DFT results

We ran HSE06 on Ag2Ga2S3Te (C2) ((001) plane strained biaxially by +3%) and found that its volume is 24.5 Å³ per atom. We ran r2SCAN+D3(BJ)-ATM on scheelite-type lutetium orthovanadate and found that its static permittivity is 15.7. We ran HSE06 on Na2CdSTe (P3m1) and found that its lattice constant a is 4.601 Å, its lattice constant c is 7.248 Å, its density is 3.975 g/cm³, its mean distance to the nearest neighbour is 2.740 Å, its shortest distance from S to its first shell of neighbours is 2.540 Å and its longest distance from S to its first shell of neighbours is 3.028 Å. We ran HSE06 on Ag2HgSiSe3Te (Cm) (+1.5% biaxial strain in the (001) plane) and found that its calculated band gap is 0.73 eV. When Fe2Ni3Ag (P4/mmm) is calculated with rev-vdW-DF2, the net moment is 1.13 μB per atom. When Ni2Cu2Sn (I4mm) is calculated with HISS, the density of states within about 0.2 eV of the Fermi level is 0.308 states/eV per atom. When B7NP6 (I-4m2) is calculated with PBEsol, the energy of formation is -0.37 eV per atom. We ran r2SCAN+SOC on LaScCu2 (P4/mmm) and found that its energy of formation is -0.19 eV per atom. We ran PBEsol on InGaSTe (Pm) and found that its lowest optical phonon at the zone centre (negative if imaginary) is 38.59 cm⁻¹. When TiGe2C3 (P63mc) (same cell size and shape as TiSi2C3) is calculated with TASK, the calculated smallest direct gap is 2.202 eV. When KRb3Ag2Sb2 (Pm) is calculated with PBEsol, the energy of formation is -0.36 eV per atom. We ran HSE06 on RhAlF6 (R-3) and found that its volume is 11.6 Å³ per atom. When Sc2NiAl (P4/mmm) (same cell size and shape as Sc2NiIn) is calculated with HSE06 (remark: without LO-TO splitting), the top optical phonon is 228 cm⁻¹. We ran PET-OMat-S (machine-learned potential) on MgBe2ZnSe4 (P-42m) and found that its lowest optical phonon at the zone centre (negative if imaginary) is 77.21 cm⁻¹. We ran OFR2 on Zn3S2Se (Cmc21) (remark: doubtful: it includes the strain energy of another functional's geometry) and found that its energy of formation is -0.85 eV per atom. We ran HSE06 on SrBiBS4 (C2/m) and found that its calculated smallest direct gap is 2.684 eV.